Task: estimate the transition-state theory on optB88-vdW//r2SCAN+rVV10 result for trimethylaluminium adsorbed on a full inhibitor layer of (dimethylamino)trimethylsilane (bound by SiMe3(NMe2) + H* → SiC3H9* + C2H7N; 2.8 per nm²) on a-SiO₂ slab with 4.1 surface OH per nm² (A = 1.45 nm², P = 10 Pa) (remark: not checked against measurements; one patch of a glass that a learned potential made; the slab has a lower form; with estimated vibrations).
Answer: log10 of the equilibrium fractional coverage by the intact molecule at 250 °C, ignoring reactions -6.0

Task: estimate the r2SCAN+rVV10 result for a full inhibitor layer of CF3COOH (bound by CF3COOH + OH* → C2O2F3* + H2O) on a-HfO₂ slab with 6.7 surface OH per nm² (1.19 nm² slab cell, inhibitor loading 4.2 molecules/nm²) (remark: one patch of a glass that a learned potential made).
Answer: mean interatomic distance of the O-Hf bonds to the surface 2.32 Å, mean interatomic distance of the C-Hf bonds to the surface 2.66 Å, mean Bader charge of the largest adsorbed fragment of a molecule -0.78 e and change in surface dipole moment per simulation cell from the uninhibited surface (positive when its positive end faces outward) -0.72 e Å

Task: estimate the rev-vdW-DF2 result for surface-bound SiCH₂CHCH₂ on PtSi (011) in the b < a < c axis setting, Si-terminated.
Answer: net Bader charge of the adsorbate -0.53 e, ΔΦ upon adsorption (1 adsorbate per 1.58 nm²) -0.55 eV and highest-frequency harmonic mode of the adsorbate 2988 cm⁻¹

Q: What does harmonic transition-state theory on optB88-vdW//rev-vdW-DF2 give for Ru(101̄1): cyclo[CH₂CH₂CH₂CHCH]* → cyclo[CH₂CH₂CHCHCH]* + H* (remark: the same calculation in rev-vdW-DF2 missed its lab check on barriers)?
A: The base-10 logarithm of the forward reaction rate constant in s⁻¹ at 200 °C is 11.1, the base-10 logarithm of the forward reaction rate constant in s⁻¹ at 300 °C is 11.3, the base-10 logarithm of the forward reaction rate constant in s⁻¹ at 400 °C is 11.5, the log10 of the reverse rate constant in s⁻¹ at 300 °C, per site at unit coverages is 7.5 and the log10 of the reaction probability per incident gas molecule at 300 °C is 0.0.

Q: What does transition-state theory on optB88-vdW//r2SCAN+rVV10 give for tetrakis(dimethylamido)zirconium adsorbed on a full inhibitor layer of bis(dimethylamino)dimethylsilane (bound by SiMe2(NMe2)2 → SiC4H12N* + C2H6N*; 1.3 per nm²), less one molecule per cell, on clean W(110) (A = 1.48 nm², P = 10 Pa) (remark: not checked against measurements; its electronic state is in doubt; with estimated vibrations)?
A: The log10 of the equilibrium fractional coverage by the intact molecule at 250 °C, ignoring reactions is 0.0.

Task: estimate the binary-encounter-Bethe (BEB) theory on Hartree-Fock orbitals with an ωB97M-V threshold result for gaseous Mg(NH2)(NEt2) (name: amido(diethylamido)magnesium) (remark: not checked against measurements).
Answer: total ionization cross section at an incident electron energy of 50 eV 17.7 Å², total ionization cross section at an incident electron energy of 70 eV 18.6 Å², total ionization cross section at an incident electron energy of 100 eV 18.0 Å², total ionization cross section at an incident electron energy of 200 eV 14.2 Å², total ionization cross section at an incident electron energy of 500 eV 8.26 Å² and total ionization cross section at an incident electron energy of 1000 eV 4.98 Å²

Task: estimate the HSE06-D3(BJ)//r2SCAN+rVV10 result for the reaction O-InMe(dmp)* + H2O → O-In(OH)(dmp)* + CH4 (co-reactant's ligand exchange; following O-H* + InMe2(dmp) → O-InMe(dmp)* + CH4; the grafted In is bonded to two O of the surface; dmp = 3-dimethylaminopropyl) on OH-functionalized amorphous InGaZnO₄ (6.9 groups/nm²) (periodic cell with a 1.16 nm² cross section) (remark: not checked against measurements; one patch of a glass that a learned potential made).
Answer: adsorption energy prior to reaction (negative values indicate binding) -0.79 eV, reaction energy from separated reactants to separated products -0.58 eV, E_rxn at the preferred site among those considered (non-interacting reactants to non-interacting products) -1.05 eV, pre-desorption reaction energy E_rxn (vs. separated reactants) -0.77 eV and ΔE_des (gaseous product) 0.19 eV

Task: estimate the DFT-PBEsol result for a rutile TiO₂ supercell (8 formula units) containing 2 interstitial H plus 2 Sc substituting for Ti (minimum-energy configuration among those examined, no residual stress, sp. gr. P1, rutile parent-cell axes (a ≤ b)) (remark: not checked against measurements; undoped rutile TiO2 comes out much too soft; includes local shifts around the defects).
Answer: average Ti polar off-centering along a 0.076 Å, average polar shift of Ti in the b direction 0.026 Å, mean Ti polar displacement along the c axis 0.017 Å and ionic polarization calculated from formal charges 9.6 μC/cm²